{"formula": "MgB2F8", "sg": "P-3m1", "xc": "PBEsol+D3(BJ)", "mean electronic relative permittivity": 1.801, "long-wavelength refractive index (mean over directions)": 1.342, "birefringence (extraordinary less ordinary index)": 0.000}
{"formula": "orthorhombic SrMgH4", "sg": "#36", "xc": "r²SCAN+D4", "mean electronic relative permittivity": 3.783, "long-wavelength refractive index (mean over directions)": 1.945}
{"formula": "CsAuTe", "sg": "Pmma", "case": "-3.6% biaxial strain in the (001) plane", "xc": "GGA-PBEsol", "remark": "doubtful", "mean electronic relative permittivity": 7.564, "long-wavelength refractive index (mean over directions)": 2.750}
{"formula": "trigonal Na2PdC2", "sg": "#164", "xc": "GGA-PBEsol", "remark": "doubtful", "mean electronic relative permittivity": 7.907, "long-wavelength refractive index (mean over directions)": 2.812}